Simulation summary

Calculations on CrMoVW [P4mm, tetragonal] with DFT (r2SCAN) yield a DOS near E<sub>F</sub> (about ±0.4 eV) of 0.545 states/eV per atom, a maximum zone-centre vibrational frequency of the computational cell of 338.2 cm⁻¹ and an alloy formation enthalpy from the P4mm parent compounds WMo<sub>2</sub>Cr and WV<sub>2</sub>Cr of -46.98 meV per atom.
With OFR2, we obtain for Ni<sub>2</sub>Ta<sub>3</sub> [I4/mmm, tetragonal] a DOS near E<sub>F</sub> (about ±0.4 eV) of 0.783 states/eV per atom.
With DFT-PBEsol, we obtain for Ca3In6Bi2Sb [C2/m] a DOS near E<sub>F</sub> (about ±0.4 eV) of 0.439 states/eV per atom and an alloy formation enthalpy from the P4/mmm parent compounds CaIn<sub>2</sub>Bi and CaIn<sub>2</sub>Sb of 0.526 meV per atom.
Calculations on In2Al4N3As3 [P3m1] with r²SCAN+rVV10+SOC yield a DOS near E<sub>F</sub> (about ±0.4 eV) of 0.071 states/eV per atom.